[HISS] hydrogen interstitial near the heterointerface of an amorphous HfO2 film on amorphous In3GaZn2O8, z = 6.3 Å into a-In3GaZn2O8 (z = 0 at interface 1), nearest bonded atoms 1 O at q = +1 and 2 In at q = -1 (remark: one site in one model; one charge is only metastable; the glass itself may hold the carrier; its depth differs with its charge; the same calculation in HSE06 missed its lab check): transition level above valence band of amorphous In3GaZn2O8 (+1/-1) = 3.76 eV
[HISS] near-interfacial V_O in an amorphous Al2O3/In3GaZn2O8 bilayer, both layers amorphous, 2.2 Å from interface 1 on the amorphous Al2O3 side (remark: one site in one model; a metastable level in HSE06; the same calculation in HSE06 missed its lab check): transition level above valence band of amorphous In3GaZn2O8 (+1/0) = 3.19 eV